formula; symmetry; theory; remark; elastic constant C11 [GPa]; elastic constant C12 [GPa]; elastic constant C44 [GPa]
Cu4OSe; P-43m, cubic; DFT (PBEsol); doubtful: the cell is unstable against strain in DFT; 93.19; 86.62; -2.34